Calculated properties

At the r²SCAN+rVV10 level, Ba6Sb3IBr2 (space group No. 12) shows a 5p orbital population per I atom (occupied states) of 5.7, a mean energy of the filled iodine 5p states measured from the valence band edge of -3.86 eV, a 4p orbital population per Br atom (occupied states) of 5.8 and a mean energy of the filled bromine 4p states measured from the valence band edge of -4.24 eV.
According to r2SCAN, Zr2NiSi (space group No. 38) has a 4d orbital population per Zr atom (occupied states) of 3.1, an occupied Zr 4d band center relative to the Fermi level of -1.96 eV, a 3d orbital population per Ni atom (occupied states) of 8.8, an occupied Ni 3d band center relative to the Fermi level of -2.30 eV, a 3p orbital population per Si atom (occupied states) of 3.2 and an occupied Si 3p band center relative to the Fermi level of -3.00 eV.